Calculated properties

At the r2SCAN+rVV10 level, KLaHf2Au4Ga4 (P-6m2) shows a net magnetization of 0.0 μB/atom.